Computed values

compound	space group	method	result
LiNaS3Te	#11	r²SCAN+SOC	VB spin splitting 0.00 meV; VB spin-splitting coefficient α 0.00 eV Å; CB spin splitting 0.00 meV; spin-splitting parameter α of the conduction band 0.00 eV Å
Ga2LaNi	#65	r²SCAN	volume-normalized absorption cross section of a small nanosphere in water (400–700 nm) 19 μm²/μm³; volume-normalized absorption cross section of a small nanosphere in water (700–1350 nm) 6.8 μm²/μm³
Au2IrTi2	#65	r²SCAN	site-averaged Ti spin moment (incl. induced contributions) 0.63 Bohr magnetons
HO5PPd	#2	r²SCAN	mean Bader charge on palladium atoms 1.65 e; mean Bader charge on hydrogen atoms 0.64 e; mean Bader charge on phosphorus atoms 3.86 e; mean Bader charge on oxygen atoms -1.23 e